With MS1, we obtain for CaMgSe2 [Amm2] (remark: doubtful: the cell and its end members may not have kept one structure) a mixing energy relative to MgSe and CaSe in the P63mc structure of 58.34 meV/atom.